Calculated properties

We ran HSE06 on a Zn atom (bonded to 4 O at 1.94 to 2.00 Å; 4.1 Å from the defect's centre; 3.1 Å into the amorphous InGaZnO4 from the interface) at a Ga vacancy with added H (charge -2; 2.9 Å into the amorphous InGaZnO4 from the interface) in a stack of amorphous SiO2 on amorphous InGaZnO4 (remark: one small model of the interface; includes a wider rearrangement of the stack) and found that its ground-state intrinsic atomic orbital (IAO) charge on the zinc atom is 1.52 e.